formula; case; functional; remark; result
(2×2)-O_hcp/Ru(0001) at θ_O = 0.25; "surface O atom (bonded to Ru, and to P of the adsorbate; 0.9 Å above the adsorbate-free surface's top heavy atom) beside reacted PCl3 (split into ClP (on O and Ru) and 2 × Cl (on Ru)), 0.99 nm⁻² coverage"; r2SCAN+rVV10; other products may be lower; "bond length O-Ru 2.13 Å; bond length O-P (to the adsorbate) 1.56 Å"
bare TiN (100) substrate; "O atom (bonded to Ru, and to Ti of the surface; one of 4 alike) of intact adsorbed RuO4, 0.86 nm⁻² coverage"; r2SCAN+rVV10; partly dissociated, with a bond stretched by over 18%; "bond length O-Ru 2.05 Å; bond length O-Ti (to the surface) 1.73 Å; height above the adsorbate-free surface's top heavy atom 2.0 Å"